[r²SCAN] Ca3Al2N4 [P21/c]: second-order elastic constant C44 = 79.7 GPa, second-order elastic constant C55 = 87.1 GPa, second-order elastic constant C66 = 81.3 GPa, second-order elastic constant C15 = 7.9 GPa, second-order elastic constant C25 = -18.1 GPa, second-order elastic constant C35 = 3.1 GPa